Computed values

According to r2SCAN+D3(BJ), a neutral phosphorus-on-sulfur antisite (P_S) in orthorhombic BPS4 [I222, No. 23] (under +2.4% of biaxial strain in the (001) plane, 36-atom cell, from the pure elements) (remark: doubtful: it includes the strain energy of another functional's geometry) has a defect formation energy of 1.9 eV.
At the SevenNet-l3i5+D3(BJ) (machine-learned potential) level, a neutral zinc vacancy defect (Vac_Zn) in orthorhombic ZnMg3S3O [Amm2, No. 38] (32-atom cell, from the pure elements) shows a defect formation energy of 2.9 eV.